First-principles data

When MgZnGeO4 (Imma) is calculated with rigid-ion Morse (force field), the incompressibility is 177 GPa.